First-principles data

Compound; Case; Method; Remark; Result
(110) surface of silicon with every outermost atom terminated by a single fluorine atom; "etch step (*Si)(*SiF)SiF2 + HF(g) → (*SiF)SiF3 + *SiH (HF breaking the Si-Si back bond; once the site has reacted with 1 F2), lateral cell size: 1.25 nm²"; r2SCAN+rVV10; this method missed its lab check on barriers; "activation barrier (from the adsorbed state) 1.37 eV; transition-state energy (relative to the separated reactants) 1.03 eV; reverse barrier 3.04 eV"
extra Ga atom in amorphous SiOₓ with x = 1.5; net charge +1, Fermi energy at midgap, cell average over ground-state sites; PBEsol on r2SCAN geometries; "not checked against measurements; the glass is a bond-switching model"; "solution energy (against bulk Ga) 1.68 eV; solution energy (against a free Ga atom) -1.38 eV"